| formula | symmetry | method | volume [Å3/atom] |
|---|---|---|---|
| monoclinic InCu3O2 | P2 | MACE-MPA-0 (machine-learned potential) | 16 |